Crystal  Symmetry  Theory  Shear modulus [GPa]  Young's modulus [GPa]  Poisson ratio  Density [g/cm³]  Hydrostatic bulk modulus [GPa]  Universal anisotropy index
Ti4VS8  R-3m  r²SCAN  47.1  113  0.20  3.47  59.7  0.55
Bi3Mg2Nb3O14  R-3m  r²SCAN  82.5  211  0.28  6.94  159  0.04